HSE06 gives TiSnS4 (Pc) (+2.4% biaxial strain in the (001) plane) (remark: doubtful: the k-points may have missed a band edge, or a crossing of bands) a computed bandgap energy of 0.6 eV.
PBE gives cubic LaAlO3 (Pm-3m) a ρ_calc of 6.418 g/cm^3, a mean nearest-neighbour (NN) spacing of 2.063 Å, a unit-cell edge length a of 3.811 Å and a shortest interatomic distance involving Al of 1.905 Å. In experiments on it, a = 3.79 Å (E2_1 (perovskite type), listed as cubic, diffraction). In experiments on LaAlO3 (perovskite, R-3c), the density is 6.532 g/cm³ (from unit-cell volume).